1. Y<sub>5</sub>Pd<sub>4</sub>Ga intermetallic (No. 123), neutral boron interstitial defect (B<sub>i</sub>), 40-atom supercell, elemental reference states: PET-OMat-S (machine-learned potential) formation energy 0.97 eV
2. VPd14Ga (P4/mmm), neutral V-on-Pd antisite (site 5 of 5), 32-atom cell, from the pure elements: DFT-HSE06 (remark: doubtful: it includes the strain energy of another functional's geometry) formation energy -1.20 eV
3. Cd3SeTe2 (Cm), neutral Cd vacancy (site 4 of 6), 36-atom cell, from the pure elements: PET-OMat-S+D3(BJ) (machine-learned potential) formation energy 2.27 eV
4. W<sub>2</sub>Mo<sub>5</sub> intermetallic (No. 139), neutral tungsten on the molybdenum site (WMo) (next to 8 W), W-rich environment, 35 atoms per supercell: r2SCAN+D3(BJ) formation energy 0.02 eV